outward diffusion of O at the Si-terminated CoSi2(111) surface, 2.0 O atoms/nm², from its most stable site 2.58 to 5.16 Å deep to that up to 2.58 Å deep by RPBE + harmonic transition-state theory on rescaled rev-vdW-DF2 geometries and vibrations (remark: not checked against measurements; the thin clean slab is slightly more stable with its upper planes slid) => base-10 logarithm of the rate constant in s⁻¹ at 200 °C 3.6, base-10 logarithm of the rate constant in s⁻¹ at 300 °C 5.2, base-10 logarithm of the rate constant in s⁻¹ at 400 °C 6.4
Cl migration toward the Si-terminated (111) face of NiSi2 from below, 2.0 Cl atoms/nm², from the lowest-energy site at a depth of 2.58–5.16 Å to the lowest-energy site within 2.58 Å below the surface by r2SCAN+rVV10 + harmonic transition-state theory on rescaled rev-vdW-DF2 geometries and vibrations (remark: not checked against measurements; a whole plane shifted sideways, so it may depend on the slab's size) => base-10 logarithm of the rate constant in s⁻¹ at 200 °C 8.8, base-10 logarithm of the rate constant in s⁻¹ at 300 °C 9.5, base-10 logarithm of the rate constant in s⁻¹ at 400 °C 10.0
gas-phase reaction Rh(EtCp)(chd) → Rh(cyclo[CH2CHCHCHCHCH]) + EtCpH, EtCpH: 1-ethylcyclopentadiene, chd: 1,3-cyclohexadiene by transition-state theory on ωB97M-V//PBE0-D3(BJ) with Lindemann falloff (remark: this method missed its lab check on main-group rates; the saddle lies below the separated products; a ground state's spin is unsure) => log10 of the pressure-dependent rate constant in s⁻¹ at 300 °C and 100 Pa of N2 -15.2
Y2Si2O7 glass, reaction Si-O + H2O → Si-OH + H-O of one molecule with one Si-O bond, for one 1.57 Å Si–O bond chosen for a low-energy transition state, attacked Si bonded to 4 O, leaving O bonded to 1 Si and 1 Y with a bond angle of 139° by transition-state theory on r2SCAN+rVV10 (remark: not checked against measurements; a learned potential made the glass; other bonds change too; the search is unsure in glasses with a metal; the highest of 2 saddles; includes the molecule's move from another atom, where it may react more easily; rough, as the saddle's unstable mode wasn't resolved; the attacked bond doesn't fully break; a higher saddle may lie on the way; no tunnelling or back reaction) => common logarithm of the rate constant in s⁻¹ at T = 400 °C, given a molecule neighboring the bond 4.8, common logarithm of the rate constant in s⁻¹ at T = 900 °C, given a molecule neighboring the bond 8.2
N migration toward the Al-terminated (100) face of RuAl from below, 1.4 N/nm², subsurface (≤ 2.15 Å deep) → surface, most stable site of each by rev-vdW-DF2 + harmonic transition-state theory (remark: not checked against measurements) => base-10 logarithm of the rate constant in s⁻¹ at 200 °C 3.1, base-10 logarithm of the rate constant in s⁻¹ at 300 °C 4.8, base-10 logarithm of the rate constant in s⁻¹ at 400 °C 6.1
amorphous SiCN:H with a hydrogen content of 39 at.% (simulation cell Si36N22C28H54), reaction Si-CH3 + H2O → Si-OH + CH4 of one molecule with one Si-CH3 bond, a single typical 1.87 Å bond between the attacked Si (bound to 2 N, 2 C) and the leaving C (bound to 3 H, 1 Si, angles to the bond 110°, 111°, 113°) by transition-state theory on r2SCAN+rVV10 (remark: not checked against measurements; the glass is a bond-switching model; may be several orders of magnitude too high; no tunnelling or back reaction) => common logarithm of the rate constant in s⁻¹ at T = 25 °C, given a molecule neighboring the bond -28.4, lg r at 25 °C (reaction frequency r per bond in s⁻¹, gas uptake equilibrated at 1 bar) -28.4
gas-phase reaction Al(CH3CH(CH2)CH3)Cl2 → AlHCl2 + CH3C(CH2)CH3 by transition-state theory on PBE0-D3(BJ) with Lindemann falloff (remark: the same calculation in ωB97M-V missed its lab check on main-group rates; the saddle lies below the separated products) => log10 of the pressure-dependent rate constant in s⁻¹ at 300 °C and 100 Pa of N2 1.8
inward diffusion of O at the Rh(100) surface, the most weakly bound atom of an adsorbed layer of 10.4 O atoms/nm² (6 per cell), with the others left on the surface, from its most stable site on the surface to that up to 2.15 Å deep by RPBE + harmonic transition-state theory on rescaled rev-vdW-DF2 geometries and vibrations (remark: not checked against measurements; the layer reconstructs the surface, and other reconstructions may be lower) => base-10 logarithm of the rate constant in s⁻¹ at 200 °C 1.6, base-10 logarithm of the rate constant in s⁻¹ at 300 °C 3.5, base-10 logarithm of the rate constant in s⁻¹ at 400 °C 4.9